Computed values

According to r2SCAN, the bound C–vacancy pair, with the vacancy on the Si site, in palladium silicide (Pd₂Si) [P6̄2m] (lowest-energy Si site, C coordinated to 6 Pd) (remark: not checked against measurements) has a ZPE-uncorrected E_bind(C_i–vacancy) with attraction taken as positive of 0.59 eV and an interstitial C–vacancy binding energy including zero-point energy (positive = attractive) of 0.62 eV.

According to PBEsol on rescaled r2SCAN geometries, the bound C–vacancy pair, with the vacancy on the Pt site, in platinum dialuminide (PtAl₂) [Fm3̄m] (C in 8-fold Al coordination) (remark: not checked against measurements; the lowest interstitial has a host atom off its site, which may take a high barrier to reach; in the undisturbed crystal it would dissolve less, bind to vacancies more strongly and perhaps move faster) has a ZPE-uncorrected E_bind(C_i–vacancy) with attraction taken as positive of 1.99 eV and a vacancy trap binding energy for the carbon interstitial (attraction positive, r2SCAN ZPVE included) of 2.02 eV.